First-principles data

Calculations on cubic FeRuPtGa in F-43m with r2SCAN yield a mean Bader charge (Fe) of 0.77 e, a mean Bader charge (Ru) of -0.38 e, a mean Bader charge (Pt) of -1.06 e and a mean Bader charge (Ga) of 0.67 e.

With r2SCAN, we obtain for trigonal La₃ZnIn₂ in P-3m1 a mean interband ε2 from 800 to 2500 nm of 34.